Computed values

We ran r²SCAN on YbAl₃B₄O₁₂ (R32, rhombohedral) and found that its field gradient Vzz (Al) is -0.39 ×10²¹ V/m², its field gradient's asymmetry (Al) is 0.37, its quadrupole coupling size (Al) is 1.37 MHz and its highest NQR line (Al) is 0.402 MHz.
When EuSHI (P6₃mc, hexagonal) is calculated with r²SCAN+rVV10, the field gradient Vzz (I) is 1.11 ×10²¹ V/m², the field gradient's asymmetry (I) is 0.00, the quadrupole coupling size (I) is 18.4 MHz and the highest NQR line (I) is 5.53 MHz.
We ran r²SCAN on NbHfCa₂N₄ (P2/m, monoclinic) and found that its field gradient Vzz (Hf) is 4.17 ×10²¹ V/m², its field gradient's asymmetry (Hf) is 0.70, its quadrupole coupling size (Hf) is 340 MHz, its highest NQR line (Hf) is 69.0 MHz, its field gradient Vzz (Nb) is 2.11 ×10²¹ V/m² and its field gradient's asymmetry (Nb) is 0.85.
We ran r²SCAN+U on ThCr₂CsO₈ (P1̄, triclinic) and found that its field gradient Vzz (Th) is -23.7 ×10²¹ V/m², its field gradient's asymmetry (Th) is 0.13, its quadrupole coupling size (Th) is 1780 MHz and its highest NQR line (Th) is 532 MHz.
We ran r²SCAN on ZrAgF₅ (Immm, orthorhombic) and found that its field gradient Vzz (Ag) is 7.63 ×10²¹ V/m², its field gradient's asymmetry (Ag) is 0.64, its field gradient Vzz (Zr) is 14.0 ×10²¹ V/m², its field gradient's asymmetry (Zr) is 0.10, its quadrupole coupling size (Zr) is 59.4 MHz and its highest NQR line (Zr) is 17.8 MHz.
We ran r²SCAN on Ru₂Mg₂Si (P4/mbm, tetragonal) and found that its field gradient Vzz (Mg) is 2.32 ×10²¹ V/m², its field gradient's asymmetry (Mg) is 0.72, its quadrupole coupling size (Mg) is 11.2 MHz, its highest NQR line (Mg) is 3.09 MHz, its field gradient Vzz (Ru) is -5.03 ×10²¹ V/m² and its field gradient's asymmetry (Ru) is 0.55.
We ran r²SCAN+rVV10 on Bi₂SnIn₂Sr (Pmc2₁, orthorhombic) and found that its field gradient Vzz (Sr) is 2.79 ×10²¹ V/m², its field gradient's asymmetry (Sr) is 0.13, its quadrupole coupling size (Sr) is 20.6 MHz, its highest NQR line (Sr) is 3.43 MHz, its field gradient Vzz (Sn) is 7.33 ×10²¹ V/m² and its field gradient's asymmetry (Sn) is 0.05.
When CrRu4Al3 (I4/mmm) is calculated with r²SCAN, the field gradient Vzz (Cr) is 0.33 ×10²¹ V/m², the field gradient's asymmetry (Cr) is 0.00, the quadrupole coupling size (Cr) is 1.21 MHz, the highest NQR line (Cr) is 0.607 MHz, the field gradient Vzz (Ru) is 3.06 ×10²¹ V/m² and the field gradient's asymmetry (Ru) is 0.41.
We ran r²SCAN on AgGaAl2 (R-3m) and found that its field gradient Vzz (Ag) is -3.65 ×10²¹ V/m², its field gradient's asymmetry (Ag) is 0.00, its field gradient Vzz (Ga) is -7.37 ×10²¹ V/m², its field gradient's asymmetry (Ga) is 0.00, its quadrupole coupling size (Ga) is 30.5 MHz and its highest NQR line (Ga) is 15.2 MHz.
When Cu₆ScY₂ (P6/mmm, hexagonal) is calculated with r²SCAN, the field gradient Vzz (Cu) is 5.82 ×10²¹ V/m², the field gradient's asymmetry (Cu) is 0.25, the quadrupole coupling size (Cu) is 30.9 MHz and the highest NQR line (Cu) is 15.6 MHz.
We ran r²SCAN on SnInRhSr (R3m, rhombohedral) and found that its field gradient Vzz (Sr) is -5.47 ×10²¹ V/m², its field gradient's asymmetry (Sr) is 0.00, its quadrupole coupling size (Sr) is 40.4 MHz, its highest NQR line (Sr) is 6.73 MHz, its field gradient Vzz (Rh) is 6.85 ×10²¹ V/m² and its field gradient's asymmetry (Rh) is 0.00.
When Sc₆C₂NSe₃ (C2/m, monoclinic) is calculated with r²SCAN, the field gradient Vzz (C) is 0.15 ×10²¹ V/m², the field gradient's asymmetry (C) is 0.02 and the field gradient Vzz (N) is 0.02 ×10²¹ V/m².